Computed values

| formula | space group | functional | volume [Å³ per atom] |
|---|---|---|---|
| RbCdBrCl2 | Imma | DFT (r2SCAN) | 29.6 |
| TiCoNi2 | Cmcm | DFT (r2SCAN) | 11.4 |
| CsBaNb2S6 | P-3m1 | DFT (PBEsol) | 24.0 |
| Tl2YCuTe3 | P63/mmc | r2SCAN+rVV10 | 31.2 |
| MgAlB2 | R3m | DFT (r2SCAN) | 11.4 |
| Cs2GeI2Br4 | I4/mmm | DFT (r2SCAN) | 38.3 |
| Mg3Ag | Pm-3m | DFT (r2SCAN) | 19.8 |
| elpasolite Cs2NaLaI6 | - | DFT (PBE) | 50.5 |
| NiFe3O6 | Pc | r2SCAN+U | 9.9 |
| Ba3Pb2Bi2O12 | P4/mmm | DFT (r2SCAN) | 16.1 |
| Na3Fe2CuAs3 | Cmme | DFT (r2SCAN) | 18.8 |
| TbHCl2 | P63/mmc | rev-vdW-DF2 | 19.6 |
| CsScF4 | P4/mbm | r2SCAN+rVV10 | 17.4 |
| YCd2 | P-3m1 | DFT (r2SCAN) | 24.0 |
| monoclinic double perovskite La2MgHfO6 | - | DFT (r2SCAN) | 13.2 |
| MnCoGe | P-62m | DFT (r2SCAN) | 13.1 |